rev-vdW-DF2 gives the breakup of an adsorbed N$_{2}$ molecule into 2 surface-bound nitrogen atoms on the Si-terminated (112) face of WSi$_{2}$ in its tetragonal structure (remark: the surface itself rearranges) a N–N distance at the transition state (breaking bond) of 1.83 Å, a magnitude of the TS imaginary frequency with the slab atoms held fixed of 433 1/cm, a net Bader charge of the adsorbate at the transition state of -2.71 e and a zero-point vibrational energy correction to the forward reaction barrier of -0.02 eV.

rev-vdW-DF2 predicts that surface dissociation of adsorbed N$_{2}$ to 2 adsorbed N atoms on the silicon-terminated (111) facet of CoSi$_{2}$ (remark: the surface itself rearranges; a much lower path may exist) has a N–N distance at the transition state (breaking bond) of 2.04 Å, a magnitude of the TS imaginary frequency with the slab atoms held fixed of 248 1/cm, a net Bader charge of the adsorbate at the transition state of -2.88 e and a zero-point vibrational energy correction to the forward reaction barrier of -0.01 eV.